First-principles data

DFT (PBEsol) predicts that a slab model of the (100) surface of CsRbCaCl4 (roughly 8 angstroms thick) has an electron affinity of 1.40 eV.

DFT (PBEsol) predicts that a (100) slab of alpha-Na2UO4 (d_slab = 5.7 Å) has an electron affinity of 3.34 eV.

TASK gives a slab model of the (010) surface of GaAlN2 (thickness ≈ 8 Å, B substituted for the outermost Ga) an electron affinity of 2.69 eV.

hybrid DFT (HSE06) gives a (110) slab of CdO in I4/mcm, #140 (d_slab = 10.8 Å) an electron affinity of 4.16 eV.

r²SCAN+rVV10 gives a (010) slab of PbSnSTe in Cm, #8 (d_slab = 8.6 Å) an electron affinity of 3.66 eV.

HSE12+SOC predicts that a (100) slab of SrTiN2 in P4/nmm, #129 (d_slab = 17.3 Å) has an electron affinity of 1.49 eV.

EV93 gives a two-dimensional structure of SnGeS2Se2 in P21/m, #11 (3 ML) (remark: doubtful) an electron affinity of 5.18 eV.

rVV10 gives a two-dimensional structure of ReSTe in P-1, #2 (thickness 1 layer) an electron affinity of 4.22 eV.

HISS+SOC predicts that a (010) slab of SrMg2O3 in Immm, #71 (d_slab = 8.3 Å) has an electron affinity of 1.21 eV.

DFT (PBEsol) gives a (001) slab of Cd3O2Cl2 in P21/c, #14 (d_slab = 8.9 Å) an electron affinity of 4.77 eV.

hybrid DFT (HSE06) gives a (010) slab of AgOF in C2/m, #12 (d_slab = 4.8 Å) an electron affinity of 5.66 eV.

hybrid DFT (HSE06) predicts that a (100) slab of Ca2Hf3O8 in C2/m, #12 (d_slab = 5.2 Å) has an electron affinity of 0.68 eV.

DFT (PBEsol) gives a (001) slab of Ba2GeO4 in I4/mmm, #139 (d_slab = 6.5 Å) an electron affinity of 1.03 eV.

hybrid DFT (HSE06) gives a (100) slab of CaPtH4 in Immm, #71 (d_slab = 3.9 Å) an electron affinity of 3.04 eV.

DFT (r2SCAN) gives a (100) slab of Sr2Fe2OSe2F2 in I4/mmm, #139 (d_slab = 4.0 Å) an electron affinity of 4.08 eV.

DFT (r2SCAN) predicts that a (100) slab of ZnSe in Pmmn, #59 (d_slab = 4.0 Å) has an electron affinity of 3.34 eV. Experimentally, ZnSe (cubic, F-43m) has an electron affinity of 4.09 eV.

hybrid DFT (HSE06) predicts that a (100) slab of Ba2Bi2S5 in C2/m, #12 (d_slab = 11.8 Å) has an electron affinity of 2.19 eV.

HSE06+D3 predicts that a two-dimensional structure of YHBrI in P63mc, #186 (3 ML) (remark: doubtful) has an electron affinity of 2.32 eV.

DFT (r2SCAN) predicts that a (010) slab of Cu2HgSiS3Se in Cm, #8 (d_slab = 7.8 Å) has an electron affinity of 4.47 eV.

vdW-DF predicts that a sheet of SnGeO3 in R-3 (2 layers) has an electron affinity of 2.47 eV.

r²SCAN+SOC gives a (001) slab of RbCuTe3 in C2/c, #15 (d_slab = 7.7 Å) an electron affinity of 4.56 eV.

WC predicts that the (100) surface of LiBaBi in P4/nmm (10.0 Å film) has an electron affinity of 1.96 eV.

WC gives the (11-20) surface of Ba2H3I in P-3m1 (11.1 Å film) an electron affinity of 1.32 eV.

DFT (r2SCAN) gives a (010) slab of Ga5P3As2 in Cm, #8 (d_slab = 3.9 Å) an electron affinity of 3.62 eV.

rev-vdW-DF2 gives a two-dimensional structure of Hf3Zr2S9Te in Cm, #8 (2 ML) (remark: doubtful) an electron affinity of 5.30 eV.

DFT (r2SCAN) gives a (11-20) slab of KCuSe in P63/mmc, #194 (d_slab = 4.1 Å) an electron affinity of 1.58 eV.

DFT (r2SCAN) gives the Cl_{Br} defect (next to 1 Ca and 2 Pb) in a sheet of Ca2PbBr6 (on 1 of 18 sublattice sites) an electron affinity of 3.29 eV.

hybrid DFT (HSE06) predicts that a (100) slab of AgTeI in C2/m, #12 (d_slab = 10.9 Å) has an electron affinity of 4.89 eV.

TM gives a (11-20) slab of FrNbF6 in R-3, #148 (d_slab = 12.2 Å) an electron affinity of 3.93 eV.

optB88-vdW gives a (010) slab of Cs3IrF6 in C2/m, #12 (d_slab = 12.8 Å) an electron affinity of 1.87 eV.

hybrid DFT (HSE06) predicts that a slab model of the (110) surface of Pb3S2I2 (around 12 Å in thickness, indices relative to the ordered structure's axes, outermost Pb exchanged for Sn) has an electron affinity of 3.53 eV.

SCAN gives the (101) surface of Zn2SiO4 in I-42m (12.1 Å film) an electron affinity of 4.13 eV.